Task: estimate the HISS result for Cl substituting for S (next to 1 Re and 2 W) in a sheet of TaWReS6 (1 in 30) (remark: doubtful).
Answer: electron affinity 4.32 eV

Q: What does N12-SX give for the Ag1 Cl5 K4(100) surface (I4, tetragonal) (slab thickness = 14.3 Å)?
A: The electron affinity is 1.62 eV.

Q: What does GGA-PBEsol give for the (110) surface of In2GeTe (I-42d) (9.0 Å film)?
A: The electron affinity is 3.88 eV.

Q: What does r²SCAN give for a (110)-cut slab of O2 Rb1 Sc1 (around 10 Å in thickness, indices relative to the ordered structure's axes)?
A: The electron affinity is 1.22 eV.